Calculated properties

| crystal | space group | case | lab value | theory | remark | result |
|---|---|---|---|---|---|---|
| BaAcC4 | C2/m, No. 12 | - | - | r²SCAN | - | net magnetization 0.00 μB/atom |
| LiBrO3 | Pnma, No. 62 | - | LiBrO3 (phase not stated): density 3.62 g/cm³ (298 K, pycnometry) | r²SCAN | - | density 3.82 g cm⁻³; signed distance to the hull of all other phases (positive above) 82 meV/atom; atomisation energy per atom 2.92 eV/atom |
| Sr2PtInGaAs3 | P3m1 | (10-10) surface | - | r²SCAN | - | surface energy γ 0.79 J m-2 |
| CaAl2Sb2 | R-3m | temperature: 300 | - | Boltzmann equation in r2SCAN+rVV10 | - | average lattice thermal conductivity at 300 K from the Boltzmann transport equation with r2SCAN 10.30 W/(m·K); κ_lat along the lowest-conductivity axis (T = 300 K, r2SCAN+rVV10) 9.82 W/(m·K); κ_lat anisotropy (most conductive over least conductive direction) at T = 300 K in r2SCAN with a dispersion correction 1.1; mean fractional phonon linewidth ⟨Γ/ω⟩ at T = 300 K from vdW-corrected r²SCAN 0.9 %; off-diagonal fraction κOD/κL at 300 K (BTE, r2SCAN) 0.83 % |
| LaBiO4 | C2/c, No. 15 | - | - | r2SCAN+rVV10 | - | formation energy from the elements -2.20 eV/atom |
| La8Ga7Si9 | P-6m2, No. 187 | - | - | r2SCAN+rVV10 | - | formation energy from the elements -0.80 eV/atom |
| NdAlO3 perovskite | R-3c, No. 167 | - | - | r2SCAN+rVV10 | 4f moments left out | net magnetization 0.00 μB/atom |
| YCu2 | Imma, No. 74 | - | - | GGA-PBEsol | - | resistivity of a square wire of width 8 nm at 300 K 27.5 uOhm cm |
| Bi2In3Sb4S12Cl3 | C2/m, No. 12 | - | - | r2SCAN+rVV10 | without LO-TO splitting | highest phonon wavenumber at q = 0 (without LO–TO splitting) 308 cm^-1 |
| 3R-YCuO2 | - | - | - | a photodiode's simulation (drift-diffusion, with HSE06's gap and AMSET on r2SCAN's bands) | - | photodiode cut-off frequency 6.28 GHz; bandwidth-efficiency product 6.28 GHz; saturation current density J_sat 619.3 A/cm²; QE (λ = 193 nm) 100 % |
| hexagonal α-Al2S3 | - | - | - | r²SCAN | - | shear modulus G 26 GPa; Young modulus 63 GPa |
| orthorhombic Ga2Se3 | Imm2, No. 44 | - | - | vdW-DF-cx | - | density 5.09 g cm⁻³; signed distance to the hull of all other phases (positive above) 9 meV/atom |
| Th3P4-type Ti3N4 | I-43d, No. 220 | carriers: electrons | - | full matrix elements in PBEsol, on HSE06's bands | - | electron mobility calculated with full electron–phonon matrix elements 490 cm2/V·s |
| AgAu3O6 | P1, No. 1 | temperature: 300, mass of: O, mass: 64.0 | - | Boltzmann equation in r2SCAN, with O's mass set to 64 | - | share of κ_lat due to interband phonon tunnelling at 300 K (r2SCAN, Boltzmann equation, mass substitution on one element) 0.58 %; relative weight of four-phonon processes in the scattering of heat-conducting phonons at 300 K after changing the mass of one atomic species (r2SCAN Boltzmann transport) 4.0 %; mean free path Λ50 at which the normalized cumulative κ_lat reaches 0.5 (r²SCAN BTE, one element's mass modified, T = 300 K) 101.0 nm; κph,a (300 K, r2SCAN BTE, modified mass for one atomic species) 15.65 W/(m·K); b-axis lattice thermal conductivity at 300 K (BTE, r2SCAN) with the atomic mass of one element changed 16.21 W/(m·K); κL along c at 300 K (r2SCAN BTE, mass of one atomic species changed) 7.55 W/(m·K) |
| ScZr3C4 | Pm-3m, No. 221 | - | - | r²SCAN | - | resistivity ρ at 300 K 8.5 uOhm cm |
| CrS2 | P63/mmc, No. 194 | no spin | - | HSE06+D3 | - | average volume per atom 14.8 Å³/atom |